DFT results

Task: estimate the r2SCAN meta-GGA result for Ni4 P2 U1 in P42/mnm.
Answer: DOS-weighted average of E − EF over occupied P 3p states -4.93 eV

Q: What does r2SCAN meta-GGA give for La2Mo2Si2C in C2/m?
A: The DOS-weighted average of E − EF over occupied Si 3p states is -2.67 eV, the carbon 2p occupation number per atom is 3.1 and the DOS-weighted average of E − EF over occupied C 2p states is -3.04 eV.

Q: What does r2SCAN+rVV10 give for Sb1 Te2 Y3 in P-3m1?
A: The DOS-weighted average of E − EF over occupied Te 5s states is -12.92 eV, the tellurium 5p occupation number per atom is 4.5 and the DOS-weighted average of E − EF over occupied Te 5p states is -4.62 eV.

Task: estimate the r2SCAN+rVV10 result for La5GeS4 in I4/m.
Answer: DOS-weighted average of E − EF over occupied Ge 4p states -1.63 eV, sulfur 3p occupation number per atom 4.5 and DOS-weighted average of E − EF over occupied S 3p states -4.47 eV

Q: What does r2SCAN+rVV10 give for Ga1 Ni1 Te2 in I-42d?
A: The DOS-weighted average of E − EF over occupied Te 5s states is -12.07 eV, the tellurium 5p occupation number per atom is 4.3 and the DOS-weighted average of E − EF over occupied Te 5p states is -3.76 eV.

Task: estimate the r2SCAN meta-GGA result for Ba1 Co4 P4 Y1 in P4/mmm.
Answer: DOS-weighted average of E − EF over occupied P 3p states -4.62 eV

Q: What does r2SCAN+U+rVV10 give for Cl6 Cu2 K2 Tl1 in C2/m?
A: The DOS-weighted average of E − EF over occupied Cu 3d states is -2.85 eV, the chlorine 3p occupation number per atom is 5.6 and the DOS-weighted average of E − EF over occupied Cl 3p states is -2.68 eV.

Q: What does r2SCAN+rVV10 give for Li1 Rb1 Se2 Tl1 in C2/m?
A: The DOS-weighted average of E − EF over occupied Se 4p states is -2.51 eV.

Task: estimate the r2SCAN+rVV10 result for La4As2PTe in P2/m.
Answer: DOS-weighted average of E − EF over occupied Te 5p states -3.69 eV

Q: What does r2SCAN+rVV10 give for FrZnAmTe3 in Cmcm?
A: The DOS-weighted average of E − EF over occupied Te 5s states is -10.68 eV, the tellurium 5p occupation number per atom is 4.7 and the DOS-weighted average of E − EF over occupied Te 5p states is -1.99 eV.

Q: What does r2SCAN meta-GGA give for La2PtCu3As4 in P-4m2?
A: The DOS-weighted average of E − EF over occupied Cu 3d states is -3.51 eV, the arsenic 4s occupation number per atom is 1.6, the DOS-weighted average of E − EF over occupied As 4s states is -11.55 eV, the arsenic 4p occupation number per atom is 3.8 and the DOS-weighted average of E − EF over occupied As 4p states is -3.92 eV.

Task: estimate the r2SCAN+rVV10 result for Ge1 Te4 Y4 in C2/m.
Answer: DOS-weighted average of E − EF over occupied Te 5s states -11.14 eV, tellurium 5p occupation number per atom 4.6 and DOS-weighted average of E − EF over occupied Te 5p states -2.72 eV